Computed values

According to HISS+SOC, a (0 1 0)-oriented surface of CaBi₂O₄ (space group Fdd2, no. 43) (14.9 Å thick) has an electron affinity of 2.89 eV.

At the HSEsol level, a (0 0 1)-oriented surface of NiWO₄ (space group P2₁/c, no. 14) (5.0 Å thick) shows an electron affinity of 4.34 eV.

At the OFR2 level, a (0 1 0)-oriented surface of CuInS₂ (space group Pna2₁, no. 33) (15.5 Å thick) shows an electron affinity of 4.38 eV. When CuInS2 (chalcopyrite, I-42d) is measured, the electron affinity is 4.04 eV.

According to r²SCAN, a (1 1 0)-oriented surface of La₂OSe₂ (space group Cmc2₁, no. 36) (8.0 Å thick) has an electron affinity of 3.05 eV.

At the PBEsol level, a (0 1 0)-oriented surface of M-TbTaO₄ (10.9 Å thick) shows an electron affinity of 5.11 eV.

At the HSE06 level, a (1 0 0)-oriented surface of InAl₂NP₂ (space group I4̄m2, no. 119) (3.7 Å thick) shows an electron affinity of 3.50 eV.

According to HSE06, a (0 0 1)-oriented surface of α-cristobalite BeF₂ (space group P4₁2₁2, no. 92) (5.0 Å thick) has an electron affinity of 1.79 eV.

According to r2SCAN+SOC, a (0 1 0)-oriented surface of Y₂ScN₃ (space group Immm, no. 71) (7.1 Å thick) has an electron affinity of 2.68 eV.

At the LAK level, a (112̄0)-oriented surface of InAlPSb (space group P3m1, no. 156) (6.4 Å thick) shows an electron affinity of 4.20 eV.

At the PBEsol level, a (1 1 0)-oriented surface of Cu₂HfSe₃ (space group C2/m, no. 12) (11.2 Å thick) shows an electron affinity of 4.56 eV.

According to r²SCAN, the (11-20) surface of MgAuP (space group P3m1) (4.1 Å film) has an electron affinity of 4.07 eV.

At the HSE06 level, the (11-20) surface of InGa4P2Sb3 (space group R3m) (6.3 Å film) shows an electron affinity of 4.48 eV.

At the LDA level, the (100) surface of Cd3Zn2S5 (space group Imm2) (4.0 Å film) shows an electron affinity of 3.58 eV.

At the LDA level, a (0 1 0)-oriented surface of YAlN₂ (space group Pna2₁, no. 33) (10.5 Å thick) shows an electron affinity of 2.16 eV.

At the PBEsol level, a (1 0 0)-oriented surface of Cd₃Zn₂S₂Te₃ (space group Imm2, no. 44) (4.3 Å thick) shows an electron affinity of 3.79 eV.

At the HSE06 level, a (1 0 0)-oriented surface of GdNiO₃ (space group Pnma, no. 62) (8.2 Å thick) (remark: doubtful: the result may owe much to the strain of another method's geometry) shows an electron affinity of 5.76 eV.

At the r2SCAN+D3(BJ) level, the (100) surface of Hg2ZnO3 (space group Cmc21) (15.8 Å film) shows an electron affinity of 5.13 eV.

At the MS1 level, a (1 0 0)-oriented surface of RuSnSe (space group P2₁/c, no. 14) (11.8 Å thick) shows an electron affinity of 3.86 eV.

At the HISS level, a (1 0 0)-oriented surface of AgSbS₂ (space group Pnma, no. 62) (6.2 Å thick) shows an electron affinity of 5.20 eV.

At the rVV10 level, a sheet of VCdI4 (space group C2/m) (2 layers) shows an electron affinity of 4.50 eV.

According to HSEsol, a (1 0 0)-oriented surface of CaO₂ (space group Pna2₁, no. 33) (14.0 Å thick) has an electron affinity of 1.18 eV.

At the HSE06 level, the (11-20) surface of NaBeSb (space group P63/mmc) (4.1 Å film) shows an electron affinity of 2.50 eV.

At the WC level, a (112̄0)-oriented surface of Y₂SSeH₂ (space group P3̄m1, no. 164) (5.6 Å thick) shows an electron affinity of 3.14 eV.

At the r²SCAN level, the (010) surface of In3Al2N2P3 (space group Imm2) (7.7 Å film) shows an electron affinity of 4.26 eV.

At the HISS level, a (1 0 0)-oriented surface of BaZnO₂ (space group Pna2₁, no. 33) (15.8 Å thick) shows an electron affinity of 0.55 eV.

At the PBEsol level, a (1 0 0)-oriented surface of RbLiZnO₂ (space group I4̄m2, no. 119) (3.5 Å thick) shows an electron affinity of 2.00 eV.

At the LAK level, a sheet of SrBi2O4 (space group R-3m) (2 layers) shows an electron affinity of 1.85 eV.

According to HSE06, a (0 1 0)-oriented surface of RbNa₅As₂ (space group Immm, no. 71) (13.4 Å thick) has an electron affinity of 2.28 eV.

At the HSE06 level, a (0 1 0)-oriented surface of Cd₄S₃Se (space group C2/m, no. 12) (7.7 Å thick) shows an electron affinity of 4.57 eV.

At the LDA level, a (0 1 0)-oriented surface of Ga₂Al₃AsSb₄ (space group Cm, no. 8) (8.6 Å thick) shows an electron affinity of 4.28 eV.

At the r²SCAN level, a (0 1 0)-oriented surface of Sr₆S₅Se (space group C2/m, no. 12) (19.1 Å thick) shows an electron affinity of 1.74 eV.

According to r2SCAN+rVV10, a (1 0 1)-oriented surface of BaCaPb (space group P4/nmm, no. 129) (4.4 Å thick) has an electron affinity of 2.13 eV.